DFT results

| Formula | Symmetry | Functional | Atomic volume [Å³ per atom] |
|---|---|---|---|
| francium gallium fluoride (Fr$_2$GaF$_5$) | No. 123 | r2SCAN | 23 |
| Zr2Ta | C2/m | r2SCAN | 22 |